First-principles data

Q: What does rev-vdW-DF2 give for an ordered monolayer of the silanetriol C4H12O3Si (O-H* + R-Si(OH)3 → O-Si(OH)2R* + H2O, R = butyl) on α-cristobalite SiO2(101) surface with 4.9 single silanol groups per nm² (coverage 2.45 molecules nm⁻², 1 per surface cell) (remark: this kind of calculation missed its lab check; such changes were mostly too negative; the silanes aren't cross-linked)?
A: The coating-induced work function change Δφ from the vacuum level shift under flat-band conditions is -0.03 eV.

Q: What does CCSD(T)//ωB97X-D3(BJ) give for the gas-phase dissociative electron attachment e⁻ + SeH(OiPr) → SeH⁻ + OiPr (remark: not checked against measurements)?
A: The thermochemical onset at 0 K is 0.15 eV.